DFT results

crystal, space group, method, rigidity modulus [GPa], Young's modulus E [GPa]
RhPt5, "P-3m1, No. 164", DFT (r2SCAN), 65, 180